First-principles data

formula, symmetry, system, theory, result
ordered SnTe0.25S1.75, P3m1, +3% biaxial strain in the (0001) plane, GW (G₀W₀@r2SCAN), calculated lowest direct band-gap energy E_dir 1.790 eV
ruthenium(VIII) oxide, C2/c, +1% biaxial strain in the (001) plane, GW (G₀W₀@r2SCAN), calculated lowest direct band-gap energy E_dir 4.977 eV
AsCl2F, Cm, at 2 GPa, HSE06+D3(BJ), calculated lowest direct band-gap energy E_dir 4.349 eV; hole effective mass (harmonic mean over directions) 1.360 m_0
silver pyrosilicate, P2/c, -, DFT-HSE06, calculated lowest direct band-gap energy E_dir 1.698 eV
C20H16Br2, P-1, at 1.5 GPa, vdW-DF3-opt1, calculated lowest direct band-gap energy E_dir 3.240 eV
ordered Zr0.75Hf0.25O2, Pmm2, +1.5% shear strain between [100] and [010], HSE06@PBE, calculated lowest direct band-gap energy E_dir 6.217 eV
Ba2LaNbO6, C2/m, +3% uniaxial strain along [010], vdW-DF-C09, calculated lowest direct band-gap energy E_dir 3.135 eV
I6Pb5Te2, C2/m, -, DFT-HSE06, calculated lowest direct band-gap energy E_dir 1.967 eV